First-principles data

Formula, Symmetry, Case, Theory, Remark, Result
MgY2In9, P4/mmm, "neutral vacant yttrium site, 24-atom simulation cell, with respect to the elemental phases", r2SCAN, -, ΔE_f 2.27 eV
Hf5Ta2C7, P-1, "neutral interstitial boron atom, 28-atom simulation cell, with respect to the elemental phases", PBEsol, doubtful: it relaxed to a cell whose proportions differ from the given one's by over 8%, ΔE_f 3.38 eV
Ti2NbSn, P4/mmm, "hafnium replacing titanium, on 1 of 16 sublattice sites", PBEsol, -, ΔE_sub 0.27 eV
Ag3Sn, I4/mmm, "(100) surface, 6.3 Å film", PBEsol, -, surface formation energy 0.93 J/m²
InAl9Sb10, P1, -, rev-vdW-DF2, -, calculated widest gap in the density of states around E_F 0.967 eV; calculated occupied-unoccupied gap 0.967 eV
MgYPt4Al2 (11-20), R-3m, 6.4 Å slab, r2SCAN, -, mean density of states in a window of roughly ±0.2 eV centred on E_F 0.522 states/eV per atom
PtNi2Sn4 (10-11), R-3m, 10.7 Å slab, r2SCAN, -, average nearest-neighbor distance ⟨d_NN⟩ 2.609 angstrom; slab thickness d between the centres of the outermost atoms 9.295 angstrom; shortest interatomic contact 2.550 angstrom
Pb3Ti2SnO9, Cm, -, PBEsol, -, hole effective mass (harmonic mean over directions) 0.610 mₑ
Mo2SSeTe2, P1, "phosphorus replacing selenium, on 1 of 6 sublattice sites", r2SCAN+rVV10, -, calculated widest gap in the density of states around E_F 0.497 eV; calculated occupied-unoccupied gap 0.000 eV
CeCo3B2, P6/mmm, "Ni substituting for Co, 1 in 18", r2SCAN, -, cell parameter a 5.022 angstrom; c-axis lattice parameter 2.986 angstrom; average bond length at the dopant site (4 nearest neighbors) 2.091 angstrom; change in average atomic volume 0.214 %
Y2Fe3Si, P63/mmc, -, HISS, -, mean density of states in a window of roughly ±0.4 eV centred on E_F 0.467 states/eV per atom; spin polarisation of the electronic states near the Fermi level -32.01 %; largest single-site spin moment (m_max) 2.857 μB
Ca3SiO, Imma, "iridium replacing calcium (10-fold site), on 1 of 18 sublattice sites", r2SCAN, -, total spin magnetic moment of the cell 1.031 μB; largest single-site spin moment (m_max) 0.380 μB
Nb2W2Mo, Fmm2, "(110) surface, 6.5 Å film", PBEsol, -, E_vac − E_F 4.06 eV
Mg5Ga4Al4, I4/m, -, SevenNet-l3i5 (machine-learned potential), -, atomic volume 19.4 Å^3/atom
AlSCl, -, "neutral chlorine antisite on the sulfur site in a sheet, 36-atom simulation cell, with respect to the elemental phases", PBEsol, -, ΔE_f 2.09 eV
Hf5Pt3, P6_3/mcm, "neutral hafnium self-interstitial, Hf-rich limit, 32-atom supercell", HSE06, doubtful: it includes the strain energy of another functional's geometry, ΔE_f 3.98 eV
MgZr2Rh, P4mm, "neutral vacant rhodium site, 32-atom simulation cell", r2SCAN, -, average outward movement of the atoms coordinating the defect site -0.029 angstrom; largest displacement magnitude among host-lattice atoms 0.079 angstrom
Ta2Ru3Al, P4/mmm, "(101) surface, 11.8 Å film", r2SCAN, -, E_vac − E_F 3.71 eV
BaNi3Zn2, P6/mmm, "neutral vacant zinc site, 36-atom simulation cell, with respect to the elemental phases", PET-MAD-S 1.6 (machine-learned potential), -, ΔE_f 1.54 eV
WRhNi2, P4/mmm, -, LDA, -, calculated bandgap 0.00 eV
Ga5Al3Sb8, Cmm2, "silicon replacing antimony (next to 3 Al and 1 Ga), on 1 of 16 sublattice sites", SCAN+rVV10, -, calculated widest gap in the density of states around E_F 0.462 eV; calculated occupied-unoccupied gap 0.000 eV
Au3VSe4, P-43m, -, SCAN+rVV10, -, atomic volume 25.2 Å^3/atom
Hf2MoPt, Fm-3m, "zirconium replacing hafnium, with 25% zirconium", PBEsol, -, mean density of states in a window of roughly ±0.4 eV centred on E_F 0.441 states/eV per atom
9R-barium ruthenium trioxide, R-3m, -, HSE12s, -, mean density of states in a window of roughly ±0.4 eV centred on E_F 0.354 states/eV per atom
Ta3Nb3PdPt, R3, -, optB88-vdW, -, mean density of states in a window of roughly ±0.4 eV centred on E_F 1.040 states/eV per atom
Mn3Fe8Si5, Pm-3m, -, LDA, doubtful: it includes the strain energy of another functional's geometry, formation energy -0.51 eV atom⁻¹
AgNCO, P21/m, "As substituting for O, 1 in 8", N12, -, calculated widest gap in the density of states around E_F 0.880 eV; calculated occupied-unoccupied gap 0.000 eV
KMgAgS2, P2/c, "neutral vacant sulfur site, 40-atom simulation cell, with respect to the elemental phases", PBEsol, -, ΔE_f 2.71 eV
GdVO4, I41/amd, "(100) surface, 3.6 Å film", PBEsol, -, valence band maximum below the vacuum level 6.99 eV
Ba2PtZn3Ga4, P-4m2, -, PBEsol, -, mean density of states in a window of roughly ±0.4 eV centred on E_F 0.506 states/eV per atom
Fe6CoPt, Pmmm, "aluminum replacing cobalt, on 1 of 4 sublattice sites", PBEsol, -, mean density of states in a window of roughly ±0.4 eV centred on E_F 0.838 states/eV per atom; spin polarisation of the electronic states near the Fermi level -40.33 %; largest single-site spin moment (m_max) 2.766 μB
BiSF, P3m1, "sheet, 3 layers", rev-vdW-DF2, doubtful, valence band maximum below the vacuum level 7.16 eV